Compound; Case; Functional; Quadrupole coupling eQVzz/h of ¹²¹Sb [MHz]; Net spin on the atom (in its Voronoi cell) [electrons]
tetragonal rutile SnO2; Zn_Sn–Sb_Sn center, charge +1, spin 1, about C1 symmetry, nucleus: Sb with 6 O at 1.94 to 2.03 Å, part of the defect, 4.97 Å from the atom with the most spin; r²SCAN on HSE06 geometries; -81.5; -0.001